Computed values

* polar orthorhombic (Pca21) ZrO2 with Ce on 12.5% of the cation sites, (111) layer under equibiaxial strain of -2%, one Zr28Ce4O64 special quasi-random cell, domain-wall-free switching with interchange of spacer and polar sublayers: DFT (PBEsol) (remark: the same calculation in r2SCAN+rVV10 missed its lab check; real films switch at far lower fields) intrinsic switching field from the maximum slope of the energy path, forward 4.1 MV/cm, ideal coercive field from the steepest point of the switching energy profile, backward 4.9 MV/cm
* Al0.67Sc0.33N:P (wurtzite, 2.08% of anion sites substituted), stress-free, single Al32Sc16PN47 special quasirandom structure, collective polarization reversal through the hexagonal-BN-like intermediate: DFT (r2SCAN) (remark: the same calculation in r2SCAN+rVV10 missed its lab check; real films switch at far lower fields) intrinsic switching field from the maximum slope of the energy path, forward 15.4 MV/cm, ideal coercive field from the steepest point of the switching energy profile, backward 15.0 MV/cm
* yttrium-doped HfO2 in the polar Pca2_1 phase, Y on 12.5% of cation sites with compensating V_O on 3.12% of O sites, (001) layer under equibiaxial strain of -2%, one Hf28Y4O62 special quasi-random cell, domain-wall-free switching with interchange of spacer and polar sublayers: DFT (PBEsol) (remark: the same calculation in r2SCAN+rVV10 missed its lab check; includes an atom's hop to another site; real films switch at far lower fields) intrinsic switching field from the maximum slope of the energy path, forward 11.4 MV/cm, ideal coercive field from the steepest point of the switching energy profile, backward 3.2 MV/cm
* polar orthorhombic (Pca21) ZrO2 with Si on 3.12% of the cation sites and Ce on 3.12% of the cation sites, unstressed, one Zr30SiCeO64 SQS, uniform polarization inversion, polar → tetragonal → reversed polar: r2SCAN+rVV10 (remark: this method missed its lab check; the path passes a structure below both polar states; probably an upper bound; real films switch at far lower fields) intrinsic switching field from the maximum slope of the energy path, forward 5.4 MV/cm, ideal coercive field from the steepest point of the switching energy profile, backward 8.9 MV/cm
* Ca-Si co-doped wurtzite AlN with 16.7% Ca and 16.7% Si on the cation sites, biaxially strained (+1%) (0001) film, single Al32Ca8Si8N48 SQS, coherent polarization reversal through the layered hexagonal phase: DFT (LDA) (remark: the same calculation in r2SCAN+rVV10 missed its lab check; real films switch at far lower fields) intrinsic switching field from the maximum slope of the energy path, forward 35.1 MV/cm, ideal coercive field from the steepest point of the switching energy profile, backward 36.1 MV/cm
* erbium-doped HfO2 in the polar Pca2_1 phase, Er on 6.25% of cation sites with compensating V_O on 1.56% of O sites, Hf30Er2O63 SQS (one configuration), (111) film strained biaxially by -2%, collective polarization reversal, o-t-o path: DFT (LDA) (remark: the same calculation in r2SCAN+rVV10 missed its lab check; real films switch at far lower fields) intrinsic switching field from the maximum slope of the energy path, forward 11.9 MV/cm, ideal coercive field from the steepest point of the switching energy profile, backward 10.4 MV/cm
* polar orthorhombic (Pca21) Hf0.5Zr0.5O2 with La on 6.25% of the cation sites and Ta on 6.25% of the cation sites, (001) film at -2% biaxial strain, one quasi-random Hf14Zr14La2Ta2O64 cell, uniform polarization reversal with oxygen crossing the cation planes, through Pbcm: DFT (LDA) (remark: the same calculation in r2SCAN+rVV10 missed its lab check; real films switch at far lower fields) intrinsic switching field from the maximum slope of the energy path, forward 17.6 MV/cm, ideal coercive field from the steepest point of the switching energy profile, backward 16.7 MV/cm
* Ca-Hf co-doped wurtzite AlN with 8.33% Ca and 8.33% Hf on the cation sites, biaxially strained (-3%) (0001) film, single Al40Ca4Hf4N48 SQS, coherent polarization reversal through the layered hexagonal phase: DFT (r2SCAN) (remark: the same calculation in r2SCAN+rVV10 missed its lab check; real films switch at far lower fields) intrinsic switching field from the maximum slope of the energy path, forward 50.2 MV/cm, ideal coercive field from the steepest point of the switching energy profile, backward 47.3 MV/cm
* wurtzite AlN with Mg on 16.7% of the cation sites and Si on 16.7% of the cation sites, (0001) film at +1% biaxial strain, one quasi-random Al32Mg8Si8N48 cell, uniform polarization reversal through the layered hexagonal structure: DFT (LDA) (remark: the same calculation in r2SCAN+rVV10 missed its lab check; real films switch at far lower fields) intrinsic switching field from the maximum slope of the energy path, forward 32.9 MV/cm, ideal coercive field from the steepest point of the switching energy profile, backward 33.0 MV/cm
* lanthanum-doped ZrO2 in the polar Pca2_1 phase, La on 6.25% of cation sites with compensating V_O on 1.56% of O sites, (111) layer under equibiaxial strain of -1%, one Zr30La2O63 special quasi-random cell, domain-wall-free switching with interchange of spacer and polar sublayers: DFT (r2SCAN) (remark: the same calculation in r2SCAN+rVV10 missed its lab check; real films switch at far lower fields) intrinsic switching field from the maximum slope of the energy path, forward 6.2 MV/cm, ideal coercive field from the steepest point of the switching energy profile, backward 3.1 MV/cm
* Cd-doped wurtzite ZnO with Cd on 25% of cation sites, biaxially strained (-1%) (0001) film, single Zn36Cd12O48 SQS, coherent polarization reversal through the layered hexagonal phase: DFT (PBEsol) (remark: the same calculation in r2SCAN+rVV10 missed its lab check; real films switch at far lower fields) intrinsic switching field from the maximum slope of the energy path, forward 37.6 MV/cm, ideal coercive field from the steepest point of the switching energy profile, backward 36.2 MV/cm
* polar orthorhombic (Pca21) HfO2 with Sr on 3.12% of the cation sites and Ta on 6.25% of the cation sites, zero external stress, single Hf29Ta2SrO64 SQS cell, concerted ferroelectric switching by O migration across the cation layers via Pbcm: r2SCAN+rVV10 (remark: this method missed its lab check; real films switch at far lower fields) intrinsic switching field from the maximum slope of the energy path, forward 18.1 MV/cm, ideal coercive field from the steepest point of the switching energy profile, backward 18.8 MV/cm
* wurtzite Al0.75Sc0.25N doped with Zr (6.25% of cation sites), charge-compensated by cation vacancies (2.08% of cation sites), biaxially strained (-3%) (0001) film, single Al32Sc12Zr3N48 SQS, coherent polarization reversal through the layered hexagonal phase: r2SCAN+rVV10 (remark: this method missed its lab check; real films switch at far lower fields) intrinsic switching field from the maximum slope of the energy path, forward 32.2 MV/cm, ideal coercive field from the steepest point of the switching energy profile, backward 32.0 MV/cm
* barium-doped Hf0.5Zr0.5O2 in the polar Pca2_1 phase, Ba on 3.12% of cation sites with compensating V_O on 1.56% of O sites, biaxially strained (+3%) (111) film, single Zr16Hf15BaO63 SQS, coherent polarization reversal, O-crossing path through Pbcm (cation planes traversed): DFT (LDA) (remark: the same calculation in r2SCAN+rVV10 missed its lab check; real films switch at far lower fields) intrinsic switching field from the maximum slope of the energy path, forward 17.8 MV/cm, ideal coercive field from the steepest point of the switching energy profile, backward 16.4 MV/cm
* polar orthorhombic (Pca21) HfO2 with Sc on 12.5% of the cation sites and compensating vacancies on 3.12% of the O sites, (111) film at 0% biaxial strain, one quasi-random Hf28Sc4O62 cell, uniform polarization reversal with the polar and spacer layers swapping roles: r2SCAN+rVV10 (remark: this method missed its lab check; real films switch at far lower fields) intrinsic switching field from the maximum slope of the energy path, forward 11.9 MV/cm, ideal coercive field from the steepest point of the switching energy profile, backward 12.6 MV/cm
* gallium-doped ZrO2 in the polar Pca2_1 phase, Ga on 6.25% of cation sites with compensating V_O on 1.56% of O sites, Zr30Ga2O63 SQS (one configuration), (001) film strained biaxially by -3%, collective polarization reversal, o-t-o path: r2SCAN+rVV10 (remark: this method missed its lab check; real films switch at far lower fields) intrinsic switching field from the maximum slope of the energy path, forward 11.1 MV/cm, ideal coercive field from the steepest point of the switching energy profile, backward 7.2 MV/cm